First-principles data

a shorted capacitor of polar (Pca21) Hf0.5Zr0.5O2 (111) between Ru(0001) electrodes, 6 cation planes thick, ordered alloy, hcp Ru strained to fit the film, abrupt single-domain model, polarization counted from cubic fluorite, with Nb in place of the metal of the electrode's first plane at its top interface, polarized away from the top interface by LDA on r2SCAN+rVV10 geometries (remark: the same calculation in HSE06 missed its lab check) => electron barrier height for polarization directed away from the interface 0.74 eV, n-type Schottky barrier with polarisation pointing towards the interface 1.67 eV, hole Schottky barrier height with polarization pointing away from the interface 3.24 eV, p-type Schottky barrier with polarisation pointing towards the interface 2.31 eV
shorted metal-ferroelectric-metal structure of Pca2_1 Hf₀.₅Zr₀.₅O₂(001) with Ti-terminated TiN(111) as top and bottom electrodes, 8 cation planes thick, ordered alloy, rock-salt TiN strained to fit the film, abrupt single-domain model, polarization counted from cubic fluorite, with 1 O added for each outermost cation at its top interface, polarized away from the top interface by r2SCAN+rVV10 (remark: the same calculation in HSE06 missed its lab check; the film became distorted at an interface) => n-type Schottky barrier with polarisation pointing towards the interface 0.37 eV
KNbO₃(001) thin-film capacitor (polar tetragonal P4mm phase) with TiN(001) electrodes at zero bias (short circuit), 16 cation planes thick, ending in NbO2 below and KO above, rock-salt TiN strained to fit the film, started as one domain, polarized toward the top interface, polarity named as it started by PBEsol with a finer k-mesh on r2SCAN+rVV10 geometries (remark: the same calculation in HSE06 missed its lab check; the electrode is strained by up to 6.0%; the film split into two opposed domains, so its polarization and field are only means; carriers spilled into the film in r2SCAN+rVV10, so barriers and fields reflect a pinned band edge, not the interface; rough, as the potential in the film isn't linear) => electron barrier height for polarization directed away from the interface -0.27 eV, n-type Schottky barrier with polarisation pointing towards the interface -0.61 eV, hole Schottky barrier height with polarization pointing away from the interface 1.76 eV, p-type Schottky barrier with polarisation pointing towards the interface 2.10 eV
short-circuited Pt(001)/PbZr₀.₅Ti₀.₅O₃(001)/Pt(001) capacitor with a tetragonal P4mm film, 16 cation planes thick, ending in (Zr,Ti)O2 below and PbO above, ordered alloy, fcc Pt strained to fit the film, abrupt single-domain model, polarized toward the top interface by r2SCAN+rVV10 (remark: the same calculation in HSE06 missed its lab check) => electron barrier height for polarization directed away from the interface 1.47 eV, n-type Schottky barrier with polarisation pointing towards the interface 1.23 eV, hole Schottky barrier height with polarization pointing away from the interface 1.34 eV, p-type Schottky barrier with polarisation pointing towards the interface 1.57 eV